Calculated properties

* Mn2NiBi2 (P-4m2): r2SCAN largest atomic magnetic moment 4.04 μB, magnetic polarization J 0.90 T, absolute spin polarisation at the Fermi level 41 %, min(E_non-FM) − EFM 75.7 meV per magnetic atom
* SrTh2PN5 (I4/mcm): r2SCAN theoretical E_gap 1.86 eV